Simulation summary

Co3CuAl4 (No. 10) by LDA -> density of states N(E) averaged over approximately E_F ± 0.2 eV 0.546 states/eV per atom